First-principles data

compound; system; method; remark; potential energy change ΔE_pot from the resting slab and far-off projectile [eV]
Si(100)-(2×1), with one Br on each dimer atom; one impact of a neutral 5 eV F atom, incident along the normal, on a line that passes 0.93 Å from Br 2.1 Å above the top and 0.70 Å from Si at the top, slab at 0 K, at the moment of the greatest force on the projectile; PBEsol on r2SCAN geometries; "not checked against measurements; one trajectory, not a mean"; 1.61